Task: estimate the r2SCAN ΔSCF on r2SCAN+rVV10 geometries result for a C atom (in C3NiO3; bonded to O and Ni, and to Rh of the surface; one of 2 alike) of the adsorbed product of the step Ni(CO)4 → Ni(CO)3* + CO* on bare Rh(111) (coverage 1.01 per nm²) (remark: not checked against measurements; the product may have lower forms).
Answer: C 1s BE shift (adsorbate-free surface WF added, ref. C bound to O and Ni in Ni(CO)₄ gas) -3.18 eV, initial-state part of the C 1s shift (relative to C bonded to O and Ni in gaseous Ni(CO)4, after adding the adsorbate-free surface's work function) 0.02 eV and final-state (screening) part of the C 1s shift (relative to C bonded to O and Ni in gaseous Ni(CO)4, after adding the adsorbate-free surface's work function) -3.20 eV

Task: estimate the HSE06 on r2SCAN geometries result for a Ga atom (bonded to 5 O; to 4 O without the defect; 3.46 Å from the defect) at an O vacancy holding one H (charge -1; as H on metal; the missing O was bonded to 4 Zn; nearest metals Zn at 1.8 Å, Zn at 1.9 Å, Zn at 2.1 Å, Zn at 2.1 Å and Ga at 3.5 Å) in a-InGaZnO (In:Ga:Zn = 5:1:6) (remark: such values missed their lab check; a learned potential made the glass; it may ionize in a larger cell; metals trap two of the electrons, and in HSE06 such forms are almost never as stable as charge +1).
Answer: ⁷¹Ga NMR quadrupolar coupling parameter C_Q -11.8 MHz

Task: estimate the HSE06 result for O interstitial in an amorphous In-Zn mixed oxide (In:Zn = 1:1 by moles of metal) (site hosting a peroxo group at defect charge 0, one O having Zn neighbors at 1.96 and 2.09 Å, its partner Zn at 2.06 Å and In at 2.13 Å) (remark: a learned potential made the glass; not checked against measurements, and a related check on crystals missed; the RPA puts such levels lower in energy; one site in one model).
Answer: (0/2-) thermodynamic transition level below the conduction band edge 0.48 eV

Task: estimate the r2SCAN ΔSCF on r2SCAN+rVV10 geometries result for a Cl atom (in AlCl2; bonded to Al, and to Ga of the surface; accepting an H bond from O) of the adsorbed product of the step O-H* + AlCl3 → O-AlCl2* + HCl on hydroxylated β-Ga2O3(010), with 5.8 terminal OH and 5.8 bridging OH per nm² (coverage 0.73 per nm²) (remark: not checked against measurements; the product may have lower forms).
Answer: Cl 2p3/2 core-electron binding energy shift (ΔCEBE) relative to Cl bound to Al in an isolated AlCl₃ molecule -2.42 eV, initial-state contribution to the Cl 2p3/2 core-level shift relative to Cl bonded to Al in gas-phase AlCl₃ -0.89 eV and final-state effect on the Cl 2p3/2 core-electron binding energy shift from Cl bonded to Al in gaseous AlCl₃ -1.53 eV

Task: estimate the HSE06 result for Hf-site Ga adjacent to Hf-site W (GaHf–WHf) in ordered Hf₀.₅Zr₀.₅O₂ (Pc) (polar orthorhombic polymorph, (001) planes occupied alternately by hafnium and zirconium, defect with net charge 0, electron spin 1/2 and symmetry close to C1).
Answer: total spin population on the Ga atoms 0.00 electrons, total spin population on the Hf atoms 0.01 electrons, total spin population on the O atoms 0.21 electrons, total spin population on the W atoms 0.76 electrons and total spin population on the Zr atoms 0.03 electrons

Q: What does HSE06-D3(BJ)//r2SCAN+rVV10 give for the reaction O-H* + O-AlMeCl* → (O)2AlCl* + CH4 (later ligand exchange; following O-H* + AlMe2Cl → O-AlMeCl* + CH4; the grafted Al is bonded to one O and one OH of the surface) on hydroxylated hexagonal La2O3(0001), with 10.0 OH per nm² (1.20 nm² cell) (remark: r2SCAN+rVV10 missed its lab check on barriers)?
A: The reaction barrier is 1.91 eV and the reverse barrier from the adsorbed products is 0.91 eV.

Q: What does ωB97M-V//PBE0-D3(BJ) give for the gas-phase reaction Ru(vtms)(CO)4 → Ru(CO)4 + SiMe3(vinyl) (vtms: vinyltrimethylsilane) (remark: this method missed its lab check)?
A: The reaction Gibbs energy, ΔrG, at T = 700 K and p = 1 bar is -14 kJ mol⁻¹.

Q: What does HSE06//r2SCAN+rVV10 give for a single Ti adatom on bare α-Al2O3(0001) (remark: the same calculation in r2SCAN+rVV10 missed its lab check on barriers)?
A: The ΔE_hop, easy direction is 0.991 eV.

Q: What does rev-vdW-DF2 give for MoH2Cp2 adsorbed on Mo(110) precovered with 1.7 (Cp) per nm² (1.75 nm² cell) (remark: this method missed its lab check on clean surfaces; an adsorbate's ring lies on the surface, and has nearly left its metal; an adsorbed state may be short-lived; it may split as it lands)?
A: The adsorption energy relative to that on the clean surface (positive = destabilized) is 0.47 eV.

Task: estimate the r2SCAN-D4//ωB97X-D3(BJ) result for the reactant complex of the gas-phase abstraction Cu(P(CH3)3)Cp + H → Cu(P(CH2)(CH3)2)Cp + H2 (doublet) (remark: not checked against measurements).
Answer: relative enthalpy at 298 K (vs. separated reactants) -113.3 kJ mol⁻¹

Task: estimate the ωB97M-V/SMD//B3LYP-D4 result for the cleavage of the Si–O bond in the Ti silicate model cluster SiF₃-OTi(OH)₃ by aqueous H₃PO₄ (associative attack at 1 molar etchant, with 3 more water molecules included explicitly) (remark: this method missed its lab check; the vibrations don't confirm a saddle; includes the metal's uptake of water; the metal may hold too few waters; forms with a further bridge, which can be much lower, were left out).
Answer: electronic energy of the third saddle point (Si-O breaking) relative to the separated-reactant limit -50.3 kJ mol⁻¹

Q: What does RPBE//rev-vdW-DF2 give for the reaction SiHCl3* → SiCl3* + H* on Si-terminated IrSi(011) (axes b < a < c) precovered with 3.8 PF3 per nm² (in-plane cell area 1.57 nm²) (remark: the reactant is unbound in this method, so this means little)?
A: The Ea from the adsorbed reactant is 1.38 eV.